{"compound": "hydroxylated monoclinic HfO2(001), with 7.6 bridging OH per nm²", "system": "reaction O-H* + ZrCl4 → O-ZrCl3* + HCl (first ligand exchange), 1.06 nm² cell", "method": "RPBE//r2SCAN+rVV10", "remark": "r2SCAN+rVV10 missed its lab check on barriers; a higher saddle may lie on the way; a lower path may exist", "activation barrier (from the adsorbed state) [eV]": 1.09, "transition-state energy (relative to the separated reactants) [eV]": 0.53, "reverse barrier (from the adsorbed products) [eV]": 0.35, "overall barrier (largest rise from any state to a later one, desorption included) [eV]": 1.09}
{"compound": "Si(110) with a single hydrogen atom chemisorbed on each first-layer silicon atom", "system": "etch step (*Si)(*SiH)2SiH + H2(g) → (*SiH)2SiH2 + *SiH (H2 breaking the Si-Si back bond), 1.25 nm² supercell", "method": "HSE06-D3(BJ)//r2SCAN+rVV10 with a ωB97M-V cluster correction", "remark": "r2SCAN+rVV10 missed its lab check on barriers", "activation barrier (from the adsorbed state) [eV]": 2.89, "transition-state energy (relative to the separated reactants) [eV]": 2.84, "reverse barrier [eV]": 2.50}
{"compound": "amorphous Si3N4 film surface with NH2 and NH site densities of 4.3 and 4.3 nm⁻², respectively", "system": "reaction N-H* + HfCpCl3 → N-HfCl3* + CpH (HfCpCl3 = trichloro(cyclopentadienyl)hafnium), 1.16 nm² surface unit cell", "method": "r2SCAN+rVV10", "remark": "this method missed its lab check on barriers; its edge-sharing tetrahedra may be unusually reactive; one patch of a glass that a learned potential made; the slab has a lower form", "activation barrier (from the adsorbed state) [eV]": 1.77, "transition-state energy (relative to the separated reactants) [eV]": 0.29}
{"compound": "a-SiO2 with 4.1 Si-CH3 groups/nm²", "system": "etch step (*O)3Si(CH3) + HF(g) + H2O(g) → (*O)2SiF(CH3) + *OH + H2O(g) (HF breaking the Si-O back bond, with H2O as the proton's relay), at the silicon atom originally bound to oxygen at 1.62, 1.64 and 1.67 Å and to carbon at 1.85 Å, with the 1.62 Å bond being cleaved, 1.45 nm² slab model", "method": "HSE06-D3(BJ)//r2SCAN+rVV10 with a CCSD(T) cluster correction", "remark": "r2SCAN+rVV10 missed its lab check on barriers; may include the release of crowding strain; one patch of a glass that a learned potential made; one site of one small amorphous model", "activation barrier (from the adsorbed state) [eV]": 1.13, "transition-state energy (relative to the separated reactants) [eV]": 0.16, "reverse barrier (from the adsorbed products) [eV]": 0.69}